Computed values

aqueous Si–H bond cleavage in Si(OH)₃-H by H2O with the assistance of NH₃ (extra explicit waters: 3, etchant: 1 M, mechanism: associative) was studied in PBE0-D3(BJ)/SMD//B3LYP-D4 (remark: this method missed its lab check), where its free energy of the pre-reaction complex with respect to the isolated reactants at 25 °C equals 11.9 kJ/mol, its Gibbs free energy difference ΔG at 25 °C of transition state 1 (Si-O formation accompanied by H transfer) with respect to the sum of the isolated reactants equals 51.4 kJ/mol, its G_rel of the 1st intermediate (adduct, T = 25 °C, referenced to separated reactants) equals 41.2 kJ/mol, its ΔG‡(TS2) with respect to the separated reactants for Si–H bond scission at 25 °C equals 69.7 kJ/mol, its G_rel of intermediate 2 after bond scission and attachment of a new group to the center (25 °C, reference: separated reactants) equals 35.7 kJ/mol and its relative Gibbs energy of the third transition state (hydrogen transfer, 25 °C, separated reactants = 0) equals 37.2 kJ/mol.

Within ωB97M-V/C-PCM//B3LYP-D4, the aqueous cleavage of the Sn-O bond of Sn(OH)3-OSn(OH)2CH3 (a cluster model of a tin-oxo resist) by H3PO4 (3 further explicit waters, etchant at 1 mol/L, a path on which the metal first binds the new group) (remark: this method missed its lab check; includes the metal's uptake of water; the metal may hold too few waters; forms with a further bridge, which can be much lower, were left out) is found to have a free energy of the pre-reaction complex with respect to the isolated reactants at 25 °C of -57.9 kJ/mol, a Gibbs free energy change at 25 °C from the separated reactants to transition state 1 (Sn-O bond-forming step) of -40.6 kJ/mol and a relative Gibbs energy of the post-reaction complex (25 °C, separated reactants as zero) of -91.0 kJ/mol.

Within PBE0-D3(BJ)/SMD//B3LYP-D4, Si–O scission by H₂F₃⁻(aq) in the Si(OH)₃-OGe(OH)₃ cluster representing the oxide of SiGe (extra explicit waters: 3, etchant: 1 M, mechanism: associative) (remark: this method missed its lab check) is found to have a free energy of the pre-reaction complex with respect to the isolated reactants at 25 °C of -8.2 kJ/mol, a Gibbs free energy change at 25 °C from the separated reactants to transition state 1 (Si-F bond-forming step) of 39.9 kJ/mol, a G_rel of the 1st intermediate (adduct, T = 25 °C, referenced to separated reactants) of 22.8 kJ/mol, a ΔG(separated reactants → adduct Int2) at 25 °C of 20.0 kJ/mol and a relative Gibbs energy of the post-reaction complex (25 °C, separated reactants as zero) of -13.5 kJ/mol.

Ti–O bond cleavage in Ti(OH)₃-OTi(OH)₃ (a cluster model of TiO₂) by HF₂⁻ in aqueous solution (4 additional explicit waters, etchant concentration 1 mol/L, via initial coordination of the entering group to the metal) was studied in ωB97M-V/SMD//B3LYP-D4 (remark: this method missed its lab check; includes the metal's uptake of water; the metal may hold too few waters; forms with a further bridge, which can be much lower, were left out), where its free energy of the pre-reaction complex with respect to the isolated reactants at 25 °C equals -3.6 kJ/mol, its Gibbs free energy change at 25 °C from the separated reactants to transition state 1 (Ti-F bond-forming step) equals -3.1 kJ/mol, its free energy of intermediate 1 (bond not yet cleaved, new ligand other than water bound to the metal) at 25 °C with respect to the separated reactants equals -39.5 kJ/mol, its free energy of the second transition state (formation of the Ti–F bond) relative to the isolated reactants at 25 °C equals -16.2 kJ/mol, its Gibbs free energy of the second intermediate (bond intact, new non-water ligand on the metal) relative to the separated reactants at 25 °C equals -62.2 kJ/mol and its ΔG(TS3, Ti–O cleavage) vs. separated reactants at 25 °C equals -21.1 kJ/mol.

Within ωB97M-V/SMD//B3LYP-D4, the aqueous cleavage of the Si-O bond of Si(OH)₃-OSi(CH₃)₃ (a cluster model of a silylated oxide or low-k film) by water (helped by H₃PO₄) (extra explicit waters: 3, etchant: 1 M, mechanism: associative) (remark: this method missed its lab check) is found to have a free energy of the pre-reaction complex with respect to the isolated reactants at 25 °C of 19.2 kJ/mol, a Gibbs free energy difference ΔG at 25 °C of transition state 1 (Si-O formation accompanied by H transfer) with respect to the sum of the isolated reactants of 76.2 kJ/mol, a G_rel of the 1st intermediate (adduct, T = 25 °C, referenced to separated reactants) of 68.3 kJ/mol, a TS2 free energy vs. free reactants (2 H transfers, 25 °C) of 82.2 kJ/mol, a ΔG(separated reactants → adduct Int2) at 25 °C of 81.0 kJ/mol and a relative Gibbs energy of the post-reaction complex (25 °C, separated reactants as zero) of 36.1 kJ/mol.

Within ωB97M-V/SMD//B3LYP-D4, the aqueous cleavage of the Si-N bond of Si(NHSiH3)(NH2)2-NH2 (a cluster model of silicon nitride) by HF2⁻ with NH4⁺ (3 further explicit waters, etchant at 1 mol/L, its parts already together, associative path) (remark: this method missed its lab check) is found to have a free energy of the pre-reaction complex with respect to the isolated reactants at 25 °C of 6.2 kJ/mol, a Gibbs free energy change at 25 °C from the separated reactants to transition state 1 (Si-F bond-forming step) of 19.2 kJ/mol, a Gibbs free energy of the intermediate (adduct) relative to the separated reactants at 25 °C of -34.7 kJ/mol, a ΔG‡(TS2) with respect to the separated reactants for Si–N bond scission at 25 °C of -9.5 kJ/mol and a relative Gibbs energy of the post-reaction complex (25 °C, separated reactants as zero) of -62.6 kJ/mol.

the cleavage of the Sn–O bond of the tin silicate cluster model SnF₃-OSi(OH)₃ by HF₂⁻ in water (3 additional explicit waters, etchant concentration 1 mol/L, via initial coordination of the entering group to the metal) was studied in r2SCAN-D4/SMD//B3LYP-D4 (remark: this method missed its lab check; includes the metal's uptake of water; the metal may hold too few waters; forms with a further bridge, which can be much lower, were left out), where its free energy of the pre-reaction complex with respect to the isolated reactants at 25 °C equals -150.2 kJ/mol, its Gibbs free energy change at 25 °C from the separated reactants to transition state 1 (Sn-F bond-forming step) equals -95.5 kJ/mol, its free energy of intermediate 1 (bond not yet cleaved, new ligand other than water bound to the metal) at 25 °C with respect to the separated reactants equals -164.3 kJ/mol, its free energy of the second transition state (Sn–F bond formation and hydrogen transfer) with respect to the isolated reactants at 25 °C equals -110.8 kJ/mol, its Gibbs free energy of the second intermediate (bond intact, new non-water ligand on the metal) relative to the separated reactants at 25 °C equals -176.5 kJ/mol and its G(TS3, 2 H transfers) − ΣG(isolated reactants) at 25 °C equals -178.6 kJ/mol.

the wet-chemical oxidation of silicon by an aqueous HCl/H₂O₂ mixture as modeled at the Si-Si bond of the SiH₂(OH)-SiH₃ cluster (3 extra waters included explicitly, relative to the preassociated etchant at 1 M, multistep oxidation path) was studied in PBE0-D3(BJ)/SMD//B3LYP-D4 (remark: this method missed its lab check), where its free energy of the pre-reaction complex with respect to the isolated reactants at 25 °C equals 14.0 kJ/mol, its Gibbs free energy difference ΔG at 25 °C of transition state 1 (Si-O formation accompanied by H transfer) with respect to the sum of the isolated reactants equals 38.7 kJ/mol, its G_rel of the 1st intermediate (adduct, T = 25 °C, referenced to separated reactants) equals 40.5 kJ/mol, its ΔG(separated reactants → adduct Int2) at 25 °C equals 42.7 kJ/mol, its Gibbs energy of the third transition state relative to the separated reactants (2 Si-O bonds form, Si-Si breaks, O-O breaks and H transfer, 25 °C) equals 81.9 kJ/mol and its relative Gibbs energy of the post-reaction complex (25 °C, separated reactants as zero) equals -511.1 kJ/mol.

the aqueous cleavage of the Al-O bond of Al(OH)2(H2O)-OSi(OH)3 (a cluster model of a silicate of Al) by OH⁻ (3 further explicit waters, etchant at 1 mol/L, hydrolysis) was studied in ωB97M-V/SMD//B3LYP-D4 (remark: this method missed its lab check; includes the metal's uptake of water; the metal may hold too few waters; forms with a further bridge, which can be much lower, were left out), where its free energy of the pre-reaction complex with respect to the isolated reactants at 25 °C equals -74.2 kJ/mol, its transition-state Gibbs energy with respect to the separated reactants (Al–O scission, 25 °C) equals -21.9 kJ/mol and its relative Gibbs energy of the post-reaction complex (25 °C, separated reactants as zero) equals -56.2 kJ/mol.

the Si-Si bond of SiH-Si at a corner of an H-terminated ten-atom silicon cluster (a (111) surface model), oxidized by the ClO⁻ anion in water (reactants plus 3 explicit H2O, etchant conc. 1 M, multistep oxidative route) was studied in LC-ωPBE-D3(BJ)/SMD//B3LYP-D4 (remark: this method missed its lab check), where its free energy of the pre-reaction complex with respect to the isolated reactants at 25 °C equals 28.9 kJ/mol, its Gibbs free energy change at 25 °C from the separated reactants to transition state 1 (Si-O bond-forming step) equals 54.0 kJ/mol, its relative Gibbs energy of the intermediate (bond unbroken, 25 °C, separated reactants = 0) equals 53.0 kJ/mol, its Gibbs energy of the second transition state relative to the separated reactants (Si-O forms, Si-Si breaks and O-Cl breaks, 25 °C) equals 89.7 kJ/mol and its relative Gibbs energy of the post-reaction complex (25 °C, separated reactants as zero) equals -399.8 kJ/mol.

water-induced Hf–O bond scission in aqueous Hf(OH)₃-OHf(OH)₃ (a molecular model of HfO₂) (6 extra explicit H2O, pure water, hydrolysis reaction) was studied in ωB97M-V/C-PCM//B3LYP-D4 (remark: this method missed its lab check; includes the metal's uptake of water; the metal may hold too few waters; forms with a further bridge, which can be much lower, were left out), where its free energy of the pre-reaction complex with respect to the isolated reactants at 25 °C equals -168.3 kJ/mol, its transition-state Gibbs energy with respect to the separated reactants (Hf–O scission, 25 °C) equals -126.5 kJ/mol and its relative Gibbs energy of the post-reaction complex (25 °C, separated reactants as zero) equals -153.8 kJ/mol.

the aqueous cleavage of the Si-O bond of Si(OH)2-O in the ring Si(OH)2O(SiH2O)3 (a cluster model of SiO2) by F⁻ with NH4⁺ (3 further explicit waters, etchant at 1 mol/L, its parts already together, associative path) was studied in LC-ωPBE-D3(BJ)/SMD//B3LYP-D4 (remark: this method missed its lab check), where its free energy of the pre-reaction complex with respect to the isolated reactants at 25 °C equals 14.4 kJ/mol, its Gibbs free energy change at 25 °C from the separated reactants to transition state 1 (Si-F bond-forming step) equals 39.8 kJ/mol, its Gibbs free energy of the intermediate (adduct) relative to the separated reactants at 25 °C equals 25.0 kJ/mol, its ΔG‡(TS2) with respect to the separated reactants for Si–O bond scission at 25 °C equals 66.6 kJ/mol and its relative Gibbs energy of the post-reaction complex (25 °C, separated reactants as zero) equals 31.9 kJ/mol.

the aqueous cleavage of the Si-Si bond of Si(OH)-Si at a corner of a ten-atom cage cut from silicon and capped with H, as on a (111) face (a cluster model of silicon) by OH⁻ (3 further explicit waters, etchant at 1 mol/L, associative path) was studied in PBE0-D3(BJ)/SMD//B3LYP-D4 (remark: this method missed its lab check), where its free energy of the pre-reaction complex with respect to the isolated reactants at 25 °C equals -20.5 kJ/mol, its Gibbs free energy difference ΔG at 25 °C of transition state 1 (Si-O formation accompanied by H transfer) with respect to the sum of the isolated reactants equals 44.4 kJ/mol, its Gibbs free energy of the intermediate (adduct) relative to the separated reactants at 25 °C equals 12.2 kJ/mol, its free-energy change at 25 °C on going from the separated reactants to the second transition state (in which Si–Si breaks and H is transferred) equals 33.2 kJ/mol and its relative Gibbs energy of the post-reaction complex (25 °C, separated reactants as zero) equals -58.8 kJ/mol.

the aqueous cleavage of the Si-Ge bond of SiH2(GeH3)-GeH3 (a cluster model of SiGe) by F⁻ (6 further explicit waters, etchant at 1 mol/L, associative path) was studied in ωB97M-V/SMD//B3LYP-D4 (remark: this method missed its lab check), where its free energy of the pre-reaction complex with respect to the isolated reactants at 25 °C equals 12.8 kJ/mol, its Gibbs free energy change at 25 °C from the separated reactants to transition state 1 (Si-F bond-forming step) equals 46.8 kJ/mol, its G_rel of the 1st intermediate (adduct, T = 25 °C, referenced to separated reactants) equals 40.4 kJ/mol, its G_rel of intermediate 2 after bond scission and attachment of a new group to the center (25 °C, reference: separated reactants) equals 64.1 kJ/mol, its ΔG(INT3) vs. separated reactants (bond broken, new group on the center, 25 °C) equals 60.7 kJ/mol and its G(TS4) − G(separated reactants) for H transfer at 25 °C equals 73.5 kJ/mol.

the aqueous cleavage of the Ge-Si bond of GeH3-SiH3 (a cluster model of SiGe) by F⁻ with NH4⁺ (3 further explicit waters, etchant at 1 mol/L, its parts already together, direct path with no adduct) was studied in ωB97M-V/SMD//B3LYP-D4 (remark: this method missed its lab check), where its free energy of the pre-reaction complex with respect to the isolated reactants at 25 °C equals 30.1 kJ/mol, its relative free energy of intermediate 1 from the separated reactants, bond broken and center carrying a new group, 25 °C equals 157.8 kJ/mol, its G_rel of intermediate 2 after bond scission and attachment of a new group to the center (25 °C, reference: separated reactants) equals 159.1 kJ/mol and its relative Gibbs energy of the post-reaction complex (25 °C, separated reactants as zero) equals 44.5 kJ/mol.

aqueous PAA/HF oxidation of the Si-H bond, with Si(SiH₃)(OH)₂-H as a cluster model of silicon (3 extra waters included explicitly, relative to the preassociated etchant at 1 M, multistep oxidation path) was studied in r2SCAN-D4/SMD//B3LYP-D4 (remark: this method missed its lab check), where its free energy of the pre-reaction complex with respect to the isolated reactants at 25 °C equals 6.2 kJ/mol, its ΔG(separated reactants → TS1) for Si-O formation with 3 H transfers at 25 °C equals 47.6 kJ/mol, its Gibbs free energy of the intermediate (adduct) relative to the separated reactants at 25 °C equals 41.8 kJ/mol, its Gibbs energy of the second transition state relative to the separated reactants, H–O forms, Si–H breaks, O–O breaks and 4 H transfers, 25 °C equals 49.0 kJ/mol and its relative Gibbs energy of the post-reaction complex (25 °C, separated reactants as zero) equals -458.7 kJ/mol.

the aqueous cleavage of the Si-P bond of SiH2(OH)-PH2 (a cluster model of phosphorus-doped silicon) by NH2O⁻ (3 further explicit waters, etchant at 1 mol/L, associative path) was studied in DLPNO-CCSD(T)/CBS//B3LYP-D4 plus ωB97M-V/SMD solvation (remark: this method missed its lab check), where its free energy of the pre-reaction complex with respect to the isolated reactants at 25 °C equals -21.4 kJ/mol, its Gibbs free energy change at 25 °C from the separated reactants to transition state 1 (Si-O bond-forming step) equals 16.4 kJ/mol, its G_rel of the 1st intermediate (adduct, T = 25 °C, referenced to separated reactants) equals -14.5 kJ/mol, its ΔG‡(TS2) with respect to the separated reactants for Si–P bond scission at 25 °C equals -3.9 kJ/mol, its G_rel of intermediate 2 after bond scission and attachment of a new group to the center (25 °C, reference: separated reactants) equals -22.4 kJ/mol and its relative Gibbs energy of the third transition state (hydrogen transfer, 25 °C, separated reactants = 0) equals -18.6 kJ/mol.

Within r2SCAN-D4/SMD//B3LYP-D4, the Si(OH)₂-Si + H₂SO₅ reaction (aqueous Si-Si oxidation, Si(100) modeled as an edge of the H-terminated Si10 cage) (3 extra waters included explicitly, relative to the preassociated etchant at 1 M, multistep oxidation path) (remark: this method missed its lab check) is found to have a free energy of the pre-reaction complex with respect to the isolated reactants at 25 °C of 11.8 kJ/mol, a Gibbs free energy difference ΔG at 25 °C of transition state 1 (Si-O formation accompanied by H transfer) with respect to the sum of the isolated reactants of 62.8 kJ/mol, a Gibbs free energy of the intermediate (adduct) relative to the separated reactants at 25 °C of 43.8 kJ/mol, a free energy of the second transition state (formation of the Si-O bond, cleavage of the Si-Si and O-O bonds and 2 hydrogen transfers) with respect to the isolated reactants at 25 °C of 46.4 kJ/mol and a relative Gibbs energy of the post-reaction complex (25 °C, separated reactants as zero) of -494.6 kJ/mol.

Within r2SCAN-D4/SMD//B3LYP-D4, the aqueous-phase reaction of HF₂⁻ with GeH₂(GeH₃)-GeH₃ (Ge cluster model) that breaks the Ge-Ge bond (1 extra explicit H2O, 1 M etchant, direct path, no adduct) (remark: this method missed its lab check; with so few waters the separated reactants lie too high, so the etchant seems too reactive) is found to have a free energy of the pre-reaction complex with respect to the isolated reactants at 25 °C of 30.2 kJ/mol, a Gibbs energy of the transition state relative to the separated reactants (2 Ge-F bonds form, Ge-Ge breaks and H transfer, 25 °C) of 143.8 kJ/mol and a relative Gibbs energy of the post-reaction complex (25 °C, separated reactants as zero) of 43.5 kJ/mol.

Cd–S oxidation by Br₂(aq) in CdS modeled as the Cd(OH)(H₂O)₂-SH cluster (reactants plus 3 explicit H2O, etchant conc. 1 M, multistep oxidative route) was studied in PBE0-D3(BJ)/SMD//B3LYP-D4 (remark: this method missed its lab check; includes the metal's uptake of water; the metal may hold too few waters), where its free energy of the pre-reaction complex with respect to the isolated reactants at 25 °C equals -2.6 kJ/mol, its G_rel(INT1), separated-reactant reference, intact bond and no new group other than water on the metal, 25 °C equals -44.6 kJ/mol, its free energy of the second transition state (Br–Br bond breaking, 2 hydrogen transfers) with respect to the isolated reactants at 25 °C equals -46.4 kJ/mol, its second-intermediate Gibbs free energy relative to the reactant asymptote, with the bond whole and no new group other than water on the metal after the oxidant has split, 25 °C equals -149.2 kJ/mol, its Gibbs free energy of TS3 (Cd-Br bond formation) relative to the separated reactants at 25 °C equals -144.3 kJ/mol and its Gibbs energy of the third intermediate relative to the separated reactants (with the bond whole and a new group other than water on the metal after the oxidant has split, 25 °C) equals -173.3 kJ/mol.

Within r2SCAN-D4/SMD//B3LYP-D4, Ge–Ge bond cleavage by water in the Ge cluster model GeH₂(GeH₃)-GeH₃ in the aqueous phase (no further explicit solvent waters, etchant at 1 M, direct pathway, no adduct) (remark: this method missed its lab check) is found to have a free energy of the pre-reaction complex with respect to the isolated reactants at 25 °C of 11.4 kJ/mol, a ΔG(TS) relative to separated reactants (Ge–O formation, Ge–Ge scission, H transfer, 25 °C) of 192.9 kJ/mol and a relative Gibbs energy of the post-reaction complex (25 °C, separated reactants as zero) of 34.6 kJ/mol.

aqueous-phase scission of the aluminum–oxygen bond in Al(OH)₂(H₂O)-OAl(OH)₂(H₂O) (a molecular model for Al₂O₃) by H₂SO₄ (via initial addition of the incoming ligand to the metal, 1 M etchant as a preformed complex, 3 added explicit waters) was studied in PBE0-D3(BJ)/SMD//B3LYP-D4 (remark: this method missed its lab check; includes the metal's uptake of water; the metal may hold too few waters; forms with a further bridge, which can be much lower, were left out), where its free energy of the pre-reaction complex with respect to the isolated reactants at 25 °C equals -80.2 kJ/mol, its Gibbs free energy difference ΔG at 25 °C of transition state 1 (Al-O formation accompanied by H transfer) with respect to the sum of the isolated reactants equals -48.7 kJ/mol and its relative Gibbs energy of the post-reaction complex (25 °C, separated reactants as zero) equals -82.3 kJ/mol.

Within LC-ωPBE-D3(BJ)/SMD//B3LYP-D4, the cleavage of the Si(OH)₂-O Si-O bond in ring Si(OH)₂O(SiH₂O)₄ (SiO₂ cluster model) by water with the help of NH₃, in water (extra explicit waters: 3, etchant: 1 M, mechanism: associative) (remark: this method missed its lab check) is found to have a free energy of the pre-reaction complex with respect to the isolated reactants at 25 °C of -2.1 kJ/mol, a Gibbs free energy difference ΔG at 25 °C of transition state 1 (Si-O formation accompanied by H transfer) with respect to the sum of the isolated reactants of 41.8 kJ/mol, a Gibbs free energy of the intermediate (adduct) relative to the separated reactants at 25 °C of 33.2 kJ/mol, a ΔG‡(TS2) with respect to the separated reactants for Si–O bond scission at 25 °C of 57.8 kJ/mol and a relative Gibbs energy of the post-reaction complex (25 °C, separated reactants as zero) of 11.9 kJ/mol.

Within ωB97M-V/SMD//B3LYP-D4, the SiON wet-etch step in which HF and H₃O⁺ jointly cleave the Si-O bond of the model cluster Si(OH)₃-OSi(NH₂)₃ in water (explicit solvation by 3 extra waters, 1 molar etchant in preassociated form, associative channel) (remark: this method missed its lab check) is found to have a free energy of the pre-reaction complex with respect to the isolated reactants at 25 °C of -35.0 kJ/mol, a Gibbs free energy change at 25 °C from the separated reactants to transition state 1 (Si-F bond-forming step) of -5.1 kJ/mol, a Gibbs free energy of the intermediate (adduct) relative to the separated reactants at 25 °C of -37.3 kJ/mol, a ΔG(separated reactants → TS2) for Si–O bond cleavage with transfer of hydrogen at 25 °C of -12.0 kJ/mol and a relative Gibbs energy of the post-reaction complex (25 °C, separated reactants as zero) of -48.0 kJ/mol.

Within ωB97M-V/C-PCM//B3LYP-D4, aqueous-phase scission of the tantalum–oxygen bond in TaO(OH)₂-OTaO(OH)₂ (a molecular model for Ta₂O₅) by H₃PO₄ (4 additional explicit waters, etchant concentration 1 mol/L, via initial coordination of the entering group to the metal) (remark: this method missed its lab check; includes the metal's uptake of water; the metal may hold too few waters; forms with a further bridge, which can be much lower, were left out) is found to have a free energy of the pre-reaction complex with respect to the isolated reactants at 25 °C of -161.5 kJ/mol, a Gibbs free energy change at 25 °C from the separated reactants to transition state 1 (Ta-O bond-forming step) of -111.6 kJ/mol, a free energy of intermediate 1 (bond not yet cleaved, new ligand other than water bound to the metal) at 25 °C with respect to the separated reactants of -171.0 kJ/mol, a free energy of the second transition state (formation of the Ta–O bond) relative to the isolated reactants at 25 °C of -118.2 kJ/mol, a Gibbs free energy of the second intermediate (bond intact, new non-water ligand on the metal) relative to the separated reactants at 25 °C of -163.7 kJ/mol and a relative Gibbs energy of the third transition state (hydrogen transfer, 25 °C, separated reactants = 0) of -109.3 kJ/mol.

the aqueous cleavage of the Sn-O bond of Sn(CH3)2(OH)-OSn(OH)2CH3 (a cluster model of a tin-oxo resist) by HF with H3O⁺ (via initial addition of the incoming ligand to the metal, 1 M etchant as a preformed complex, 3 added explicit waters) was studied in ωB97M-V/C-PCM//B3LYP-D4 (remark: this method missed its lab check; includes the metal's uptake of water; the metal may hold too few waters; forms with a further bridge, which can be much lower, were left out), where its free energy of the pre-reaction complex with respect to the isolated reactants at 25 °C equals -69.8 kJ/mol, its Gibbs free energy difference ΔG at 25 °C of transition state 1 (Sn-F formation accompanied by H transfer) with respect to the sum of the isolated reactants equals -67.5 kJ/mol, its ΔG(INT) relative to isolated reactants (bond unbroken, new metal-bound group other than H₂O, T = 25 °C) equals -90.8 kJ/mol, its ΔG of TS2 relative to the separated reactants (Sn–O formation and Sn–O cleavage, 25 °C) equals -64.9 kJ/mol and its relative Gibbs energy of the post-reaction complex (25 °C, separated reactants as zero) equals -75.6 kJ/mol.

Within PBE0-D3(BJ)/SMD//B3LYP-D4, the aqueous-phase hydrolysis of the Ge-Si linkage by H₃O⁺ in the Ge(SiH₃)₂(OH)-SiH₃ cluster representing SiGe (3 additional explicit water molecules, 1 M etchant, direct pathway without adduct formation) (remark: this method missed its lab check; probably too high, as the hydronium must stay beside the bond) is found to have a free energy of the pre-reaction complex with respect to the isolated reactants at 25 °C of 16.4 kJ/mol, an activation free energy with respect to the isolated reactants at 25 °C (Ge–Si scission with Ge–O formation and H transfer) of 176.8 kJ/mol and a relative Gibbs energy of the post-reaction complex (25 °C, separated reactants as zero) of 23.9 kJ/mol.

Within LC-ωPBE-D3(BJ)/SMD//B3LYP-D4, the aqueous cleavage of the Si-Si bond of Si(OH)3-SiH2PH2 (a cluster model of phosphorus-doped silicon) by F⁻ (extra explicit waters: 3, etchant: 1 M, mechanism: associative) (remark: this method missed its lab check) is found to have a free energy of the pre-reaction complex with respect to the isolated reactants at 25 °C of 15.9 kJ/mol, a Gibbs free energy change at 25 °C from the separated reactants to transition state 1 (Si-F bond-forming step) of 47.5 kJ/mol, a Gibbs free energy of the intermediate (adduct) relative to the separated reactants at 25 °C of 39.0 kJ/mol, a free-energy change at 25 °C on going from the separated reactants to the second transition state (in which Si–Si breaks and H is transferred) of 67.5 kJ/mol and a relative Gibbs energy of the post-reaction complex (25 °C, separated reactants as zero) of -65.1 kJ/mol.

Within r2SCAN-D4/SMD//B3LYP-D4, aqueous-phase Si–O hydrolysis of the borosilicate glass model SiF₃–OB(OH)₂ with H₃O⁺ as the acid (extra explicit waters: 3, etchant: 1 M, mechanism: associative) (remark: this method missed its lab check; probably too high, as the hydronium must stay beside the bond) is found to have a free energy of the pre-reaction complex with respect to the isolated reactants at 25 °C of 36.6 kJ/mol, a G_rel of the 2nd TS (H transfer, 25 °C, reference: reactants at infinite separation) of 46.1 kJ/mol and a G(INT3, adduct) − G(separated reactants) at 25 °C of 41.7 kJ/mol.

In–As oxidation by H₂O₂(aq) in InAs modeled as the In(OH)₂(H₂O)-AsH₂ cluster (1 extra explicit H2O, 1 M etchant, multistep oxidation) was studied in r2SCAN-D4/SMD//B3LYP-D4 (remark: this method missed its lab check; includes the metal's uptake of water; the metal may hold too few waters), where its free energy of the pre-reaction complex with respect to the isolated reactants at 25 °C equals -14.4 kJ/mol, its first transition-state Gibbs energy relative to separated reactants for As–O formation and O–O dissociation at 25 °C equals 58.9 kJ/mol, its ΔG(INT1) relative to the separated reactants, bond intact and no new ligand but water on the metal after oxidant cleavage, 25 °C equals -256.3 kJ/mol, its free energy of the second transition state (formation of the In–O bond) relative to the isolated reactants at 25 °C equals -243.8 kJ/mol, its Gibbs energy of the second intermediate relative to the separated reactants (with the bond whole and a new group other than water on the metal after the oxidant has split, 25 °C) equals -247.9 kJ/mol and its ΔG(TS3, In–As cleavage) vs. separated reactants at 25 °C equals -244.1 kJ/mol.

Within ωB97M-V/C-PCM//B3LYP-D4, breaking of the Si–N bond in the SiCN model compound Si(CH₃)(NH₂)₂-NHSiH₃ by HF combined with HCl under aqueous conditions (explicit solvation by 3 extra waters, 1 molar etchant in preassociated form, associative channel) (remark: this method missed its lab check) is found to have a free energy of the pre-reaction complex with respect to the isolated reactants at 25 °C of -38.2 kJ/mol, a Gibbs free energy change at 25 °C from the separated reactants to transition state 1 (Si-F bond-forming step) of -19.7 kJ/mol, a G_rel of the 1st intermediate (adduct, T = 25 °C, referenced to separated reactants) of -111.9 kJ/mol, a ΔG(separated reactants → adduct Int2) at 25 °C of -50.3 kJ/mol, a G(INT3, adduct) − G(separated reactants) at 25 °C of -85.3 kJ/mol and a relative Gibbs energy of the post-reaction complex (25 °C, separated reactants as zero) of -144.7 kJ/mol.

Within LC-ωPBE-D3(BJ)/SMD//B3LYP-D4, the aqueous cleavage of the Si-O bond of SiF-O at a corner of the prism Si6O9, on the edge between its two triangles, whose other corners bear H (a cluster model of SiO2) by acid hydrolysis with H3O⁺ (extra explicit waters: 3, etchant: 1 M, mechanism: associative) (remark: this method missed its lab check; probably too high, as the hydronium must stay beside the bond) is found to have a free energy of the pre-reaction complex with respect to the isolated reactants at 25 °C of 37.3 kJ/mol, a Gibbs free energy change at 25 °C from the separated reactants to transition state 1 (Si-O bond-forming step) of 75.6 kJ/mol, a G_rel of the 1st intermediate (adduct, T = 25 °C, referenced to separated reactants) of 69.4 kJ/mol, a free energy of the second transition state (formation of the Si–O bond) relative to the isolated reactants at 25 °C of 93.3 kJ/mol, a ΔG(separated reactants → adduct Int2) at 25 °C of 86.4 kJ/mol and a G(INT3, adduct) − G(separated reactants) at 25 °C of 96.8 kJ/mol.